amorphous In-Ga oxide (In:Ga = 1:1), O atom (bonded to 1 In and 2 Ga; 3.01 Å from the defect) at interstitial H (charge -1; as a hydroxyl; nearest metals Ga at 2.5 Å, In at 2.7 Å, Ga at 2.8 Å, In at 3.1 Å and Ga at 3.3 Å); r2SCAN (remark: such values missed their lab check; a learned potential made the glass; it may ionize in a larger cell; metals trap two of the electrons, and in HSE06 such forms are almost never as stable as charge +1; includes a lasting rearrangement of the glass); oxygen-17 quadrupolar coupling C_Q 3.96 MHz; asymmetry parameter of the nuclear quadrupole interaction 0.32
underdense amorphous InGaZnO4 of density 4.75 g/cm³, O atom (bonded to 2 In, 1 Ga and 1 Zn; 3.30 Å from the defect) at an O vacancy (charge +2; the missing O was bonded to 1 In and 2 Ga; nearest metals In at 2.0 Å, Ga at 2.7 Å, Ga at 3.0 Å, Ga at 3.2 Å and Ga at 3.7 Å); LAK on r²SCAN geometries (remark: such values missed their lab check; a learned potential made the glass; includes a lasting rearrangement of the glass); oxygen-17 quadrupolar coupling C_Q 2.47 MHz
polar Pca2₁ Hf0.5Zr0.5O2 with cation-site fractions of 6.25% Ge and 6.25% Ti, cell and ions relaxed to zero stress, single Hf14Zr14Ge2Ti2O64 SQS cell; LDA (remark: not checked against measurements); ε∞ (mean) 5.43
indium- and yttrium-codoped wurtzite AlN, with 4.17% and 4.17% of cation sites occupied, respectively, cell and ions relaxed to zero stress, single Al44In2Y2N48 SQS cell; PBEsol; ε11^S (static, ⊥ c) 8.79; clamped static relative permittivity along the c axis 10.49
methyl-terminated OSG (SiCOH) with Me/Si ≈ 0.33 (Si30C10O55H30 cell), one Kr atom, min.-energy site, 1 cell, d(center–nearest atom) = 2.74 Å in pristine glass, min. contact d(Kr···H) = 3.02 Å; r²SCAN on r²SCAN+rVV10 geometries (remark: not checked against measurements; the glass is a bond-switching model); ΔE_sol (free gas → dissolved state, negative if exothermic) -0.04 eV
gaseous ZrF3Cl, name: chlorotrifluorozirconium; ωB97X-D3(BJ); vibrational zero-point energy 0.202 eV; lowest harmonic vibrational wavenumber 129 1/cm; harmonic wavenumber of the highest-frequency mode 686 1/cm
hydrogen transfer from adsorbed CH3CH to the Si-terminated (10-11) surface of hexagonal MoSi2 to form adsorbed CH2CH; optB88-vdW//rev-vdW-DF2 (remark: not checked against measurements); ΔEr (each adsorbed species calculated separately) 0.09 eV
anatase TiO2/SnO2 (001) superlattice, 1 and 1 cation planes in turn, stress-free, space group I-4m2, the ideal anatase cell's axes a ≤ b, single domain at 0 K and fixed strain; r²SCAN+rVV10 with PBEsol's Born charges and ε∞ (remark: this method missed its lab check); effective dielectric permittivity across the layers for a field swing of ±1 MV/cm 13.6; out-of-plane ΔP at E = 1 MV/cm 1.11 μC/cm2; dielectric energy density under a field of 1 MV/cm applied normal to the layers 0.56 J/cm³
(110) face of rutile TiO2 without adsorbates, reaction Ti(HCOO)4* + 4 H* (on O) → Ti vacancy holding 4 H + Ti(HCOO)4(g) at a top Ti atom (originally bonded to 5 O), 1.15 nm² supercell; HSE06-D3(BJ)//r²SCAN+rVV10 (remark: not checked against measurements; a state may be metastable; sensitive to the slab's thickness); desorption energy of the etching product 3.76 eV
tetragonal PbTiO3 (P4mm), Cr on Pb's site, with the pure elements as reservoirs; HSE06 (remark: a hybrid suits this metal reservoir poorly; not checked against measurements); formation energy ΔEf with the Fermi level at the center of the bandgap -1.18 eV; thermodynamically stable charge state at EF = E_VBM + Eg/2 0.00 e; formation energy (charge +3, Fermi level at VBM) -3.93 eV; formation energy (charge +1, Fermi level at VBM) -2.41 eV; formation energy (charge 0, Fermi level at VBM) -1.18 eV
gaseous PCl2(NEtMe), name: dichloro(ethylmethylamino)phosphine; PBE0-D3(BJ)//ωB97X-D3(BJ) (remark: not checked against measurements; the ion is at best metastable); IE_ad 8.33 eV
β-Ga2O3:Zr (C2/m, [Zr] = 9.5×10²⁰ cm⁻³, on 2.5% of Ga sites), periodic supercell, dopant charge state q = 0, site next to 6 O, undoped r2SCAN cell parameters, SOC not included; TASK on r²SCAN geometries (remark: not checked against measurements); doping-induced valence band edge shift (aligned at the host cores) -0.041 eV; spectral weight retained by the valence band edge 96 %; VBM weight on Zr 0.0 %; EC(doped) − EC(undoped) with the host cores aligned 0.015 eV; fraction of spectral weight preserved at the conduction band edge 97 %; Zr contribution to the conduction band minimum 0.5 %
α-cristobalite SiO2(101) slab with single (Q3) silanols at a coverage of 4.9 nm⁻², O atom (in C2H7O3Si; bonded to H and Si; accepting an H bond from O, donating an H bond to O) of the adsorbed product of the step O-Si(nPr)(OMe)2* + H2O → O-Si(OH)(OMe)2* + C3H8 (earlier: Si(nPr)(OMe)3 binds at O-H and loses OMe as MeOH), surface coverage 0.61 nm⁻²; r²SCAN ΔSCF on r²SCAN+rVV10 geometries (remark: not checked against measurements; the product may have lower forms); ΔEB(O 1s) relative to O bound to 2 H in H2O(g) -1.39 eV; initial-state part of BE(O 1s) − BE(1s of O bonded to 2 H in H2O gas) 0.66 eV; screening term in ΔEB(O 1s) relative to O bound to 2 H in H2O(g) -2.05 eV
bare Si(100), with buckled dimers (p(2×2)), surface Si atom (bonded to 3 Si, and to N of the adsorbate; 0.4 Å below the adsorbate-free surface's top heavy atom) beside intact adsorbed HNEt2, coverage 0.85 per nm²; r²SCAN on r²SCAN+rVV10 geometries; Bader charge on Si in the ground state 0.30 e; Bader charge of Si with the core hole (hole charge included) -0.56 e
TiN(001)–monoclinic HfO2(010)–TiN(001) sandwich structure, O atom (bonded to 2 Hf at 1.99 to 2.01 Å and 1 Ti at 2.36 Å; 2.0 Å from the defect's centre; 2.3 Å into the monoclinic HfO2(010) from the electrode's outer plane) at an O vacancy (4.2 Å into the monoclinic HfO2(010) from the electrode's outer plane) in a stack; r²SCAN ΔSCF (remark: atoms' shifts narrowly missed their lab check; one small model of the interface; the stack has a lower, rebuilt form; atoms move off their sites; the oxide's binding energies are probably too high); O 1s core-level binding energy referenced to EF and calibrated against one experimental peak 531.05 eV
amorphous In-Ga-Zn oxide (In:Ga:Zn = 1:3:2), Ga atom (bonded to 4 O at 1.80 to 1.88 Å) (the lower in coupling of 2 such), defect-free, quenched sample 4; r2SCAN (remark: such values missed their lab check; a learned potential made the glass); ⁷¹Ga QCC (C_Q) -11.4 MHz; asymmetry parameter of the nuclear quadrupole interaction 0.39
monoclinic HfO2 (P21/c), Sn migration by the vacancy mechanism, path: the lowest for long-range travel along one line, on Hf's site, paired with a vacancy of Hf, charge -4; PBEsol (remark: a rival form or path lies close; not checked against measurements); lowest principal value of the elastic dipole difference, saddle point minus orientation-averaged ground state (positive = expansive) -9.8 eV; intermediate principal value of the saddle-point elastic dipole tensor relative to the orientation-averaged ground state (positive = expansive) -1.9 eV; ΔP_max, largest principal elastic dipole of the transition state after subtracting the orientation-averaged ground-state dipole (positive for dilatation of the crystal) 15.3 eV
subsurface interstitial H under the Ru(0001) surface, the most weakly bound atom of an adsorbed layer of 10.5 H atoms/nm² (6 per cell), with the others left on the surface, most stable site 2.15 to 4.3 Å deep; rev-vdW-DF2; z(H) − z(top atoms of clean surface) -3.16 angstrom; shortest H–Ru distance 1.91 angstrom; shortest distance from this hydrogen atom to another hydrogen atom of the layer 4.56 angstrom; atoms-in-molecules (AIM) charge of hydrogen -0.17 e
gaseous OsO3F2, name: difluorotrioxoosmium; ωB97X-D3(BJ); vibrational zero-point energy 0.412 eV; lowest harmonic vibrational wavenumber 212 1/cm; harmonic wavenumber of the highest-frequency mode 1080 1/cm
SiO2 on Si(001) under 1.5% biaxial tension, mean line of the regular Si atoms inside the amorphous SiO2 in a stack; PBEsol on HSE06 geometries (remark: one small model of the interface; the frozen core made Si's shifts 12% too large in test molecules); σ(ΔEB) over atoms for Si 2p (initial state) 0.25 eV
AlClI3 on the mixed aluminum/scandium-terminated Al3Sc (111) surface; r²SCAN+rVV10//rev-vdW-DF2 (remark: the same calculation in rev-vdW-DF2 missed its lab check; some starts fell apart, so it may be short-lived); formation energy ΔEf with respect to solid aluminum and gaseous HCl, HI and H2 -6.42 eV
amorphous SiO_x (x = 1.5) in a supercell of composition Si44O66, reaction Si-Si + NH3 → Si-NH2 + H-Si of one molecule with one Si-Si bond, at one 2.34 Å bond picked as typical, with the attacked Si bonded to 2 O and 2 Si, and the leaving Si to 4 Si at angles of 96°, 97° and 104° to the bond; transition-state theory on r²SCAN+rVV10 (remark: not checked against measurements; the glass is a bond-switching model; other bonds change too; the highest of 2 saddles; no tunnelling or back reaction); log₁₀ k_eff (effective rate per bond in s⁻¹, equilibrium with 1 bar gas, 400 °C) -15.2; log₁₀ k_eff (effective rate per bond in s⁻¹, equilibrium with 1 bar gas, 900 °C) -6.7
gaseous Ni(O)H⁺, triplet, rearranged, cation of: hydridooxonickel; ωB97X-D3(BJ); Ni Hirshfeld charge 0.97 e; O Hirshfeld charge -0.20 e; H Hirshfeld charge 0.23 e; Ni Hirshfeld spin population 1.53; O Hirshfeld spin population 0.45; H Hirshfeld spin population 0.02
rutile TiO2 with 1 Sc for Ti and 1 F for O in 16 formula units, lowest arrangement found, stress-free, space group Cm, the ideal rutile cell's axes a ≤ b; r²SCAN+rVV10 (remark: not checked against measurements); a 4.601 angstrom; b 4.601 angstrom; length of lattice vector c 2.967 angstrom; formula unit volume Vfu 31.39 Å³; greatest deviation of any interaxial angle from 90° 0.3 degrees
the gas-phase reaction LuEt3 → LuHEt2 + C2H4; ωB97M(2)//PBE0-D3(BJ) (remark: not checked against measurements); molar enthalpy of reaction, Δ_rH_m, at 298 K 117.9 kJ mol⁻¹
MoF6 on fluorinated α-Al2O3(0001) with 15.3 bridging F/nm², molecular adsorption, coverage 0.73 nm⁻²; r²SCAN+rVV10; closest-contact distance between adsorbate F and surface F atoms not bonded to each other 2.87 angstrom; largest Δr(Mo–F) upon adsorption 0.001 angstrom
BN(a) → B(a) + N(a) dissociation step on the Ni/Si-terminated NiSi(111) facet; harmonic transition-state theory on rev-vdW-DF2 (remark: this method missed its lab check on barriers; the barrier may be far too high, as the path may not begin at the reactant's lowest pose); log10 of the forward rate constant in s⁻¹ at 200 °C -3.0; log10 of the forward rate constant in s⁻¹ at 300 °C -0.1; log10 of the forward rate constant in s⁻¹ at 400 °C 1.9
MgCp2 adsorbed on bare bixbyite In2O3(111), molecular adsorption, coverage 0.56 nm⁻²; r²SCAN+rVV10 (remark: partly dissociated, with a bond stretched by over 18%); shortest bond from adsorbate C to surface In 2.54 angstrom; shortest bond from adsorbate Mg to surface O 1.93 angstrom; largest Δr(Mg–C) upon adsorption 1.596 angstrom; maximum adsorption-induced C–C bond length change -0.028 angstrom
α-AlF3(01-12), 5c site, ligand transfer F* + GaCl3 → Cl* + GaFCl2, which hands Cl to a top Al atom (originally bonded to 5 F), 1.92 nm² supercell; ωB97M-V//r²SCAN+rVV10 (remark: not checked against measurements); ΔE_ads before reaction (negative if bound) -1.80 eV
gas-phase dissociation B(OEt)3⁺ → B(OEt)2 + OEt⁺ (rearranged); ωB97M-V//ωB97X-D3(BJ) (remark: not checked against measurements); ΔE of dissociation at 0 K 2.44 eV
TS1 of aqueous Si-N scission by OH⁻ (silicon nitride modeled as the cluster Si(NH2)3-NHSi(NH2)3), 3 further explicit waters, etchant at 1 mol/L, associative path; at this point: Si-O forms; ωB97M-V/SMD//B3LYP-D4; Si-N WBO (bond to leaving group) 0.74; net atomic charge of the silicon centre from intrinsic atomic orbitals 1.71 e; net atomic charge of the leaving N from IAO population analysis -1.20 e; Si-O WBO (bond being formed) 0.18
atomic Br adsorbed on Si-terminated ZrSi2(021) (axes c < a < b); detailed balance with unit sticking on RPBE//rev-vdW-DF2 (remark: the same calculation in rev-vdW-DF2 missed its lab check on binding energies); log10 of the desorption rate constant in s⁻¹ at 200 °C -16.6; log10 of the desorption rate constant in s⁻¹ at 300 °C -11.3; log10 of the desorption rate constant in s⁻¹ at 400 °C -7.5